Crystal  Case  Theory  Remark  Result
amorphous SiO2 with 4.1 OH per 100 Å² of surface  reaction C6H4N3* + H2O → benzotriazole + OH* at a full inhibitor layer of benzotriazole (bound by benzotriazole + OH* → C6H4N3* + H2O; 2.1 per nm²), 1.45 nm² cell, gas at 10 Pa  transition-state theory on rev-vdW-DF2//r2SCAN+rVV10  r2SCAN+rVV10 missed its lab check on layers' densities and losses; a higher saddle may lie on the way; one patch of a glass that a learned potential made; the slab has a lower form  Arrhenius activation energy of the reaction from the adsorbed state (250 °C) 0.58 eV; log10 of the rate constant of the reaction from the adsorbed state in s⁻¹ (250 °C) 7.1; log10 of the reverse rate constant in s⁻¹ (250 °C) 3.1; log10 of the reaction probability per collision (250 °C) -4.3
clean W(110)  reaction HfCl4 → HfCl3* + Cl* at a full inhibitor layer of 1,3-dimethylimidazol-2-ylidene (bound by IMe → C5H7N2* + ½ H2; 3.4 per nm²), 1.48 nm² cell, gas at 10 Pa  transition-state theory on optB88-vdW//r2SCAN+rVV10  not checked against measurements; from a constrained structure, not a true saddle; the inhibitors move aside, over an unknown barrier; the top may be a constrained point on the way into the layer; with estimated vibrations  Arrhenius activation energy of the reaction from the adsorbed state (250 °C) 0.71 eV; log10 of the rate constant of the reaction from the adsorbed state in s⁻¹ (250 °C) 6.6; log10 of the reverse rate constant in s⁻¹ (250 °C) 10.6; log10 of the forward rate per site in s⁻¹, ignoring the reverse reaction (250 °C) -1.2
β-Si3N4(0001) (surface groups per nm²: 6.0 Si-H, 6.0 NH)  reaction Si-H* + BuSH → Si-SBu* + H2 (BuSH = butanethiol), 1.50 nm² cell, gas at 10 Pa  transition-state theory on r2SCAN+rVV10  this method missed its lab check on sticking probabilities  Arrhenius activation energy of the reaction from the adsorbed state (250 °C) 1.95 eV; log10 of the prefactor of the reaction from the adsorbed state in s⁻¹ (250 °C) 11.6; log10 of the rate constant of the reaction from the adsorbed state in s⁻¹ (250 °C) -7.2; log10 of the reverse rate constant in s⁻¹ (250 °C) -11.0; log10 of the reaction probability per collision (250 °C) -19.6